Calculated properties

Mg3SiGe2N6 (space group P31c); PBE+D3(BJ) (remark: doubtful: it includes the strain energy of another functional's geometry); energy measured from that of the P31m ordering with an unlike-pair fraction of 67%: 2.960 meV atom⁻¹